[HSE06 (relaxed in HSE06)] one N atom replacing one O atom in a-InGaZnO₄ cooled at a rate of 3 K ps⁻¹, O site, defect-free cell: d(O–Ga) = 1.85 Å, d(O–Zn) = 1.97, 2.14 Å, d(O–In) = 2.21 Å (remark: a learned potential made the glass; not checked against measurements, and a related check on crystals missed; the RPA puts such levels lower in energy; one site in one model; includes a lasting rearrangement of the glass): transition level below conduction band (+1/-1) = 1.11 eV